DFT results

When Cd₄Zn₄S₇Se (P3m1, No. 156) (keeping the Mg₄Zn₄S₇Se lattice) is calculated with DFT (PBEsol) (remark: doubtful), the mean high-frequency relative permittivity is 6.451 and the directionally averaged long-wavelength refractive index is 2.540. When Ga₃B₄P₇ (I-4m2, No. 119) ((100) plane strained biaxially by -1%) is calculated with r2SCAN meta-GGA, the lowest Γ-point phonon frequency excluding acoustic modes (imaginary reported as negative) is 85.79 1/cm. When GaBP₂ (P3m1, No. 156) ((10-10) in-plane biaxial strain of +2.4%, no out-of-plane cell relaxation) is calculated with r2SCAN meta-GGA, the strain energy E_s is 16.40 meV/atom and the average of the two in-plane principal stresses (tension taken as positive) is 6.639 GPa. We ran HSE06 hybrid DFT on CuAu-ordered Ga₀.₅Al₀.₅N (at 7.5 GPa) and found that its calculated energy gap is 4.47 eV.